Computed values

HSE06 hybrid DFT run on Ba(O2)F (Cm, no. 8) finished: computed band gap = 2.10 eV
HSE06 hybrid DFT run on RbNaN4 (I41/amd) finished: computed band gap = 0.00 eV
HSE06 hybrid DFT run on LiInF4 (Pbcn, no. 60) finished: computed band gap = 6.63 eV
r2SCAN+rVV10 run on NaAgSn2I6 (R3, no. 146) finished: computed band gap = 1.57 eV
HSE06 hybrid DFT run on ZnZrF6 (R-3) finished: computed band gap = 8.50 eV
r2SCAN+rVV10 run on C11H12O4 (Cc, no. 9) finished: computed band gap = 3.73 eV
HSE06 hybrid DFT run on Sc2ON (C2/c, no. 15) finished: computed band gap = 0.00 eV
HSE06 hybrid DFT run on Ag3Ru(NH3)6(CN)6·2H2O (P-1) finished: computed band gap = 2.37 eV
GW (G0W0 from r2SCAN) run on In2WO6 (P42/mnm, no. 136) finished: computed band gap = 3.24 eV
HSE06 hybrid DFT run on RbZn3F9 (P6/mmm, no. 191) finished: computed band gap = 0.00 eV
HSE06 hybrid DFT run on Cs2ZrSb2 (Ibam, no. 72) finished: computed band gap = 0.79 eV
HSE06 hybrid DFT run on GeB2S4 (Cccm, no. 66) finished: computed band gap = 2.55 eV
HSE06 hybrid DFT run on Li5OsO6 (C2/m, no. 12) finished: computed band gap = 1.37 eV
HSE06 hybrid DFT run on RbCN3O6 (P21/c, no. 14) finished: computed band gap = 3.63 eV
r2SCAN+rVV10 run on CsKPaCl6 (P-31c, no. 163) finished: computed band gap = 1.33 eV
GW (G0W0 from r2SCAN) run on dolomite-type SrSn(BO3)2 finished: computed band gap = 6.93 eV
r2SCAN+rVV10 run on Ba3MnThS6 (R-3c, no. 167) finished: computed band gap = 1.80 eV
HSE06 hybrid DFT run on K2Mn3(SO4)3(OH)2·2H2O (Cmc21) finished: computed band gap = 5.09 eV
HSE06 hybrid DFT run on NdSeS (P21/c) (remark: 4f levels left out) finished: computed band gap = 0.00 eV
HSE06 hybrid DFT run on RbAlP2O7 (P-1, no. 2) finished: computed band gap = 7.24 eV
r2SCAN meta-GGA run on NbMn6Ge6 (P6/mmm, no. 191) finished: computed band gap = 0.00 eV
r2SCAN meta-GGA run on Y2AlSnC (P4/mmm, no. 123) finished: computed band gap = 0.00 eV
r2SCAN+rVV10 run on CaAgHgCl5 (C2/c, no. 15) finished: computed band gap = 2.40 eV
HSE06 hybrid DFT run on PaCl5 (C2/c, no. 15) finished: computed band gap = 3.83 eV
r2SCAN meta-GGA run on MgCuAu4 (C2/m, no. 12) finished: computed band gap = 0.00 eV
HSE06 hybrid DFT run on YAg2Cl5 (C2/c, no. 15) finished: computed band gap = 4.21 eV
HSE06 hybrid DFT run on K2Ag2CaCl6 (C2/m, no. 12) finished: computed band gap = 4.42 eV
r2SCAN meta-GGA run on Ca2ZrRh4As3 (P-4m2, no. 115) finished: computed band gap = 0.00 eV
HSE06 hybrid DFT run on CsAg2NbCl8 (P-1, no. 2) finished: computed band gap = 1.04 eV
r2SCAN+rVV10 run on YSb3Te6 (P21/m, no. 11) finished: computed band gap = 0.47 eV
HSE06 hybrid DFT run on LiNdP4O12 (C2/c, no. 15) (remark: 4f levels left out) finished: computed band gap = 8.12 eV
HSE06 hybrid DFT run on Ca2NiAuN (P4/mmm, no. 123) finished: computed band gap = 0.00 eV